{"compound": "single Bi adatom at a close-packed step of W(110)", "method": "r²SCAN+rVV10", "remark": "the slab's magnetism may be an artefact", "nearest-neighbor W distance at the step foot [Å]": 2.92, "Bader charge at the step's foot [e]": -0.21, "absolute Hirshfeld spin magnetic moment at the base of the step [μ_B]": 0.00}